r2SCAN run on wurtzite AlN (P63mc, hexagonal), vacancy–Mg complex (V_Al–Mg_Al), total magnetic moment 2 μB for q = -2 and 1 μB for q = -3 (remark: the pair isn't bound at some charges; such barriers missed their lab check, and real ones can be far lower) finished: Marcus capture barrier (electron capture at charge -2) = 1.67 eV